Simulation summary

RPBE on r²SCAN+rVV10 geometries predicts that a shorted capacitor of polar (Pca21) Hf0.5Zr0.5O2 (001) between Mo(110) electrodes (8 cation planes thick, ordered alloy, bcc Mo strained to fit the film, abrupt single-domain model, polarization counted from cubic fluorite, with Sr in place of all the outermost cations and 1 O removed for each outermost cation at its top interface) (remark: not checked against measurements; such voltages were far off in lab checks, mostly with the wrong sign) has a V_built-in (top-electrode minus bottom-electrode electron barrier, zero electric displacement) of 0.72 V.
PBEsol on r²SCAN+rVV10 geometries predicts that a shorted capacitor of polar (Pca21) Hf0.5Zr0.5O2 (111) between Ir(111) electrodes (6 cation planes thick, ordered alloy, fcc Ir strained to fit the film, abrupt single-domain model, polarization counted from cubic fluorite, with 1/2 N added for each outermost cation at its top interface) (remark: not checked against measurements; such voltages were far off in lab checks, mostly with the wrong sign) has a V_built-in (top-electrode minus bottom-electrode electron barrier, zero electric displacement) of 0.33 V.
RPBE on r²SCAN+rVV10 geometries predicts that the CoSi2(001)/Pca2_1-Hf0.5Zr0.5O2(001)/CoSi2(001) junction in short circuit with Si termination of both electrodes (8 cation planes thick, ordered alloy, fluorite-type CoSi2 strained to fit the film, abrupt single-domain model, polarization counted from cubic fluorite, with 1/2 O removed for each outermost cation at its top interface) (remark: not checked against measurements; the electrode is strained by up to 5.1%; such voltages were far off in lab checks, mostly with the wrong sign) has a V_built-in (top-electrode minus bottom-electrode electron barrier, zero electric displacement) of -0.01 V.
TASK on r²SCAN+rVV10 geometries predicts that a ferroelectric o-phase (Pca21) ZrO2 (111) layer between two grounded Ru (0001) contacts (6 cation planes thick, hcp Ru strained to fit the film, abrupt single-domain model, polarization counted from cubic fluorite, with 1 O added for each outermost cation at its top interface) (remark: not checked against measurements; such voltages were far off in lab checks, mostly with the wrong sign) has a V_built-in (top-electrode minus bottom-electrode electron barrier, zero electric displacement) of 0.66 V.
PBEsol on r²SCAN+rVV10 geometries predicts that a short-circuited TaN(111)/Hf0.5Zr0.5O2(001)/TaN(111) capacitor with a polar Pca2_1 film and Ta-terminated electrodes (8 cation planes thick, ordered alloy, rock-salt TaN strained to fit the film, abrupt single-domain model, polarization counted from cubic fluorite, with 1 O removed for each outermost cation at its top interface) (remark: not checked against measurements; an electrode reconstructed; such voltages were far off in lab checks, mostly with the wrong sign) has a V_built-in (top-electrode minus bottom-electrode electron barrier, zero electric displacement) of -0.32 V.
PBEsol on r²SCAN+rVV10 geometries gives the Mo(110)/w-Al0.67Sc0.33N(0001)/Mo(110) capacitor in short circuit (8 cation planes thick, ordered alloy with zigzag chains of the rarer cation, bcc Mo strained to fit the film, single domain, with 1/3 F added for each outermost cation at its top interface) (remark: not checked against measurements; an interface reacted; such voltages were far off in lab checks, mostly with the wrong sign) a V_built-in (top-electrode minus bottom-electrode electron barrier, zero electric displacement) of 0.03 V.
PBEsol on r²SCAN+rVV10 geometries gives a short-circuited TiN(111)/HfO2(001)/TiN(111) capacitor with a polar Pca2_1 film and Ti-terminated electrodes (8 cation planes thick, rock-salt TiN strained to fit the film, abrupt single-domain model, polarization counted from cubic fluorite, with 1/2 F added for each outermost cation at its top interface) (remark: not checked against measurements; such voltages were far off in lab checks, mostly with the wrong sign) a V_built-in (top-electrode minus bottom-electrode electron barrier, zero electric displacement) of -0.10 V.
r²SCAN+rVV10 predicts that (0001)-oriented wurtzite Al0.67Sc0.33N sandwiched between bottom Mo(110) and top Al(111) in short circuit (8 cation planes thick, ordered alloy with zigzag chains of the rarer cation, bcc Mo and fcc Al strained to fit the film, abrupt single-domain model) (remark: not checked against measurements; an electrode reconstructed; such voltages were far off in lab checks, mostly with the wrong sign) has a V_built-in (top-electrode minus bottom-electrode electron barrier, zero electric displacement) of -0.18 V.
r²SCAN+rVV10 gives a short-circuited TiN(111)/Al0.67Sc0.33N(0001)/TiN(111) capacitor with a wurtzite film and Ti-terminated electrodes (8 cation planes thick, ordered alloy with zigzag chains of the rarer cation, rock-salt TiN strained to fit the film, abrupt single-domain model, with W in place of the metal of the electrode's first plane at its top interface) (remark: not checked against measurements; the electrode is strained by up to 5.6%; an electrode reconstructed; such voltages were far off in lab checks, mostly with the wrong sign) a V_built-in (top-electrode minus bottom-electrode electron barrier, zero electric displacement) of -0.10 V.
TASK on r²SCAN+rVV10 geometries gives the Pt(111)/w-Al0.67Sc0.33N(0001)/Pt(111) capacitor in short circuit (8 cation planes thick, ordered alloy with zigzag chains of the rarer cation, fcc Pt strained to fit the film, abrupt single-domain model, with W in place of the metal of the electrode's first plane at its top interface) (remark: not checked against measurements; an electrode reconstructed; such voltages were far off in lab checks, mostly with the wrong sign) a V_built-in (top-electrode minus bottom-electrode electron barrier, zero electric displacement) of -1.03 V.
r²SCAN+rVV10 predicts that a shorted capacitor of polar (Pca21) Hf0.5Zr0.5O2 (001) on Ti-ended TiN(111) and under Ta(110) (8 cation planes thick, ordered alloy, rock-salt TiN and bcc Ta strained to fit the film, abrupt single-domain model, polarization counted from cubic fluorite) (remark: not checked against measurements; such voltages were far off in lab checks, mostly with the wrong sign) has a V_built-in (top-electrode minus bottom-electrode electron barrier, zero electric displacement) of 0.68 V.
RPBE on r²SCAN+rVV10 geometries predicts that ferroelectric orthorhombic (Pca2_1) Hf0.5Zr0.5O2(111) sandwiched between short-circuited Rh(111) electrodes (6 cation planes thick, ordered alloy, fcc Rh strained to fit the film, abrupt single-domain model, polarization counted from cubic fluorite, with 1/2 O removed and 1/2 N added for each outermost cation at its top interface) (remark: not checked against measurements; such voltages were far off in lab checks, mostly with the wrong sign) has a V_built-in (top-electrode minus bottom-electrode electron barrier, zero electric displacement) of -0.27 V.